Computed values

At the r²SCAN level, Sr2Zn3GaGe4 (space group P-4m2) shows a CIELAB lightness L* of 78, an a* coordinate in CIELAB color space of 0.00, a CIE 1976 b* coordinate of -1 and a chroma in the CIE L*a*b* colour space of 1.
According to r²SCAN, Ba2AuIn3Sn4 (space group P-4m2) has a CIELAB lightness L* of 80, an a* coordinate in CIELAB color space of 2, a CIE 1976 b* coordinate of 0.00 and a chroma in the CIE L*a*b* colour space of 2.
At the r²SCAN level, YPt2Al2 (space group I4/mmm) shows a CIELAB lightness L* of 85, an a* coordinate in CIELAB color space of -2, a CIE 1976 b* coordinate of 20 and a chroma in the CIE L*a*b* colour space of 20.
At the r²SCAN level, SrAu5Ga (space group I-4m2) shows a CIELAB lightness L* of 86, an a* coordinate in CIELAB color space of -5, a CIE 1976 b* coordinate of 10 and a chroma in the CIE L*a*b* colour space of 11.
At the r²SCAN level, MgMnRu2C (space group P4/mmm) shows a CIELAB lightness L* of 75, an a* coordinate in CIELAB color space of 2, a CIE 1976 b* coordinate of -1 and a chroma in the CIE L*a*b* colour space of 2.
At the r²SCAN level, HfZrNi4Al2 (space group P-6m2) shows a CIELAB lightness L* of 72, an a* coordinate in CIELAB color space of 0.00, a CIE 1976 b* coordinate of -5 and a chroma in the CIE L*a*b* colour space of 5.
According to r²SCAN, NbPd2Au2 (space group C2/m) has a CIELAB lightness L* of 79, an a* coordinate in CIELAB color space of 4, a CIE 1976 b* coordinate of -3 and a chroma in the CIE L*a*b* colour space of 5.
According to r²SCAN, VFe8 (space group I4/mmm) has a CIELAB lightness L* of 78, an a* coordinate in CIELAB color space of 1, a CIE 1976 b* coordinate of 1 and a chroma in the CIE L*a*b* colour space of 1.
At the r²SCAN level, Sc2PtAuGa4 (space group Amm2) shows a CIELAB lightness L* of 79, an a* coordinate in CIELAB color space of 0.00, a CIE 1976 b* coordinate of 2 and a chroma in the CIE L*a*b* colour space of 2.
At the r²SCAN level, Ta4AuC3 (space group P63/mmc) shows a CIELAB lightness L* of 80, an a* coordinate in CIELAB color space of -1, a CIE 1976 b* coordinate of 2 and a chroma in the CIE L*a*b* colour space of 2.
According to r²SCAN, ScPd6In (space group P4/mmm) has a CIELAB lightness L* of 82, an a* coordinate in CIELAB color space of -4, a CIE 1976 b* coordinate of -1 and a chroma in the CIE L*a*b* colour space of 4.
According to r²SCAN, HfWCr (space group Imma) has a CIELAB lightness L* of 84, an a* coordinate in CIELAB color space of -2, a CIE 1976 b* coordinate of 4 and a chroma in the CIE L*a*b* colour space of 4.